Calculated properties

| compound | symmetry | functional | shear modulus [GPa] | Young's modulus [GPa] |
|---|---|---|---|---|
| MnAl2Si | P42/mnm | DFT-r2SCAN | 90 | 219 |
| Pd3Te2 | P-421m | DFT-r2SCAN | 22 | 60 |